{"compound": "low-density amorphous InGaZnO4 (5.24 g/cm³)", "system": "O atom (bonded to 2 In and 1 Ga; 3.10 Å from the defect) at an O vacancy (charge +2; the missing O was bonded to 1 In, 1 Ga and 1 Zn; nearest metals In at 2.2 Å, Zn at 2.2 Å, Ga at 2.8 Å, Zn at 3.1 Å and In at 3.5 Å)", "method": "HSE06 on r2SCAN geometries", "remark": "such values missed their lab check; a learned potential made the glass; includes a lasting rearrangement of the glass", "NQCC C_Q for ¹⁷O [MHz]": 5.52}
{"compound": "amorphous In-Ga oxide (In:Ga = 2:1)", "system": "O atom (bonded to 3 In and 1 Ga; 2.79 Å from the defect) at interstitial H (charge -1; as a hydroxyl; nearest metals Ga at 2.4 Å, In at 2.6 Å, In at 2.6 Å, Ga at 2.8 Å and In at 2.9 Å)", "method": "HSE06 on r2SCAN geometries", "remark": "such values missed their lab check; a learned potential made the glass; metals trap two of the electrons, and in HSE06 such forms are almost never as stable as charge +1; the sign means little, as η is near 1", "NQCC C_Q for ¹⁷O [MHz]": -2.97}
{"compound": "amorphous oxide with a metal composition of In:Ga:Zn = 3:1:2", "system": "O atom (bonded to 2 In and 2 Zn; to 1 In and 2 Zn without the defect; 2.87 Å from the defect) at an O vacancy (charge +2; the missing O was bonded to 1 In, 1 Ga and 2 Zn; nearest metals Zn at 2.3 Å, In at 2.7 Å, Zn at 2.7 Å, Ga at 2.9 Å and Ga at 3.3 Å)", "method": "r²SCAN", "remark": "such values missed their lab check; a learned potential made the glass", "NQCC C_Q for ¹⁷O [MHz]": 4.48, "asymmetry parameter of the nuclear quadrupole interaction": 0.59}
{"compound": "amorphous oxide with a metal composition of In:Ga:Zn = 5:1:3", "system": "O atom (bonded to 2 In, 1 Ga and 1 Zn; 3.90 Å from the defect) at an O vacancy holding one H (charge -1; as H on metal; the missing O was bonded to 3 In and 1 Zn; nearest metals In at 1.7 Å, Zn at 2.1 Å, In at 2.5 Å, In at 2.6 Å and In at 3.4 Å)", "method": "r²SCAN", "remark": "such values missed their lab check; a learned potential made the glass; it may ionize in a larger cell; metals trap two of the electrons, and in HSE06 such forms are almost never as stable as charge +1", "NQCC C_Q for ¹⁷O [MHz]": -3.09, "asymmetry parameter of the nuclear quadrupole interaction": 0.69}
{"compound": "amorphous In-Ga oxide (In:Ga = 1:5)", "system": "O atom (bonded to 1 In and 2 Ga; 2.67 Å from the defect) at an O vacancy holding one H (charge +1; as H on metal; the missing O was bonded to 3 Ga; nearest metals Ga at 1.8 Å, Ga at 1.8 Å, Ga at 2.2 Å, Ga at 3.5 Å and Ga at 3.9 Å)", "method": "LAK on r2SCAN geometries", "remark": "such values missed their lab check; a learned potential made the glass", "NQCC C_Q for ¹⁷O [MHz]": 5.28}
{"compound": "amorphous oxide with a metal composition of In:Ga:Zn = 2:3:1", "system": "O atom (bonded to 3 Ga; 3.78 Å from the defect) at interstitial H (charge +1; as a hydroxyl; nearest metals Ga at 2.4 Å, In at 2.6 Å, In at 2.9 Å, Zn at 3.0 Å and Ga at 3.1 Å)", "method": "r²SCAN", "remark": "such values missed their lab check; a learned potential made the glass; includes a lasting rearrangement of the glass", "NQCC C_Q for ¹⁷O [MHz]": 5.85, "asymmetry parameter of the nuclear quadrupole interaction": 0.42}
{"compound": "amorphous Ga-Zn oxide (Ga:Zn = 1:2)", "system": "O atom (bonded to 2 Ga and 1 Zn; to 2 Ga and 2 Zn without the defect; 2.26 Å from the defect) at an O vacancy holding two H (charge +2; as one H on metal and a hydroxyl; the missing O was bonded to 1 Ga and 3 Zn; nearest metals Ga at 1.9 Å, Zn at 1.9 Å, Zn at 2.1 Å, Zn at 2.8 Å and Zn at 3.3 Å)", "method": "LAK on r2SCAN geometries", "remark": "such values missed their lab check; a learned potential made the glass; the sign means little, as η is near 1", "NQCC C_Q for ¹⁷O [MHz]": 3.36}
{"compound": "amorphous oxide with a metal composition of In:Ga:Zn = 2:1:1", "system": "O atom (bonded to 2 In, 1 Ga and 1 Zn at 1.87 to 2.63 Å), pristine, quenched model 4", "method": "HSE06 on r2SCAN geometries", "remark": "such values missed their lab check; a learned potential made the glass; the sign means little, as η is near 1", "NQCC C_Q for ¹⁷O [MHz]": 3.96}
{"compound": "amorphous In-Zn oxide (In:Zn = 2:1)", "system": "O atom (bonded to 4 In; 3.18 Å from the defect) at an O vacancy (charge 0; the missing O was bonded to 3 In; nearest metals In at 1.4 Å, In at 2.1 Å, In at 2.4 Å, In at 3.3 Å and In at 3.3 Å)", "method": "LAK on r2SCAN geometries", "remark": "such values missed their lab check; a learned potential made the glass", "NQCC C_Q for ¹⁷O [MHz]": -1.89}
{"compound": "amorphous In2O3", "system": "O atom (bonded to 4 In at 2.12 to 2.26 Å), defect-free, quenched sample 1", "method": "r2SCAN with semicore states", "remark": "such values missed their lab check; a learned potential made the glass", "NQCC C_Q for ¹⁷O [MHz]": 3.97}
{"compound": "amorphous oxide with a metal composition of In:Ga:Zn = 1:1:2", "system": "O atom (bonded to 1 In, 1 Ga and 2 Zn at 1.89 to 2.15 Å), pristine, quenched model 2", "method": "LAK on r2SCAN geometries", "remark": "such values missed their lab check; a learned potential made the glass", "NQCC C_Q for ¹⁷O [MHz]": 2.34}
{"compound": "amorphous In-Ga-Zn oxide (In:Ga:Zn = 10:1:1)", "system": "O atom (bonded to 2 In and 2 Zn; 3.14 Å from the defect) at an O vacancy holding two H (charge 0; as two H on metals; the missing O was bonded to 2 In, 1 Ga and 1 Zn; nearest metals Ga at 2.2 Å, Zn at 2.2 Å, In at 2.2 Å, In at 2.3 Å and In at 3.6 Å)", "method": "r²SCAN", "remark": "such values missed their lab check; a learned potential made the glass", "NQCC C_Q for ¹⁷O [MHz]": 2.92, "asymmetry parameter of the nuclear quadrupole interaction": 0.46}